Computed values

We ran DFT-r2SCAN on Mn6Ga2C (Fm-3m) and found that its mass per unit volume is 6.80 g/cm3, its formation energy with respect to competing phases is 6 meV atom⁻¹, its cohesive energy is 3.79 eV per atom and its DOS(EF) is 0.29 per eV per atom. When BaRh2Si9 (C2/c) is calculated with DFT-r2SCAN, the maximum directional lattice thermal conductivity at 300 K from the Boltzmann transport equation with r2SCAN is 7.19 W/(m·K). When Y6TeO12 (R-3) is calculated with DFT-HSE06, the calculated Eg (direct) is 4.97 eV. We ran r²SCAN+U on NiSnF4 (P-1) and found that its E_form is -2.3 eV per atom.